Task: estimate the r2SCAN+D3(BJ) result for a sheet of NiSe2 (space group P-3m1) (5 layers).
Answer: work function 5.20 eV

Task: estimate the hybrid DFT (HSE06) result for a neutral Sr antisite on the Ba site in Ba2SrUO6 (space group No. 148) (periodic cell with 30 atoms).
Answer: calculated widest gap near the Fermi level 4.207 eV and calculated gap between filled and empty levels 4.207 eV

Task: estimate the rev-vdW-DF2 result for CuMoO4 (copper(II) molybdate) (space group No. 63).
Answer: net moment 0.17 μB per atom

Task: estimate the hybrid DFT (HSE06) result for TiRuO3 (space group No. 11).
Answer: calculated widest gap near the Fermi level 1.967 eV and calculated gap between filled and empty levels 1.967 eV

Task: estimate the DFT-PBEsol result for a (100) slab of Sc2Ni2In (space group No. 127) (thickness t = 10.6 Å).
Answer: work function 3.35 eV

Task: estimate the hybrid DFT (HSE06) result for Sc3Ir2In3 (space group No. 189).
Answer: calculated band gap 0.00 eV

Task: estimate the DFT (LDA) result for KNi2TeSe (space group No. 63).
Answer: calculated band gap 0.00 eV

Task: estimate the DFT (r2SCAN) result for YBi5Sc2O12 (space group No. 1).
Answer: mean distance from Bi to its 6 nearest neighbours 2.424 Å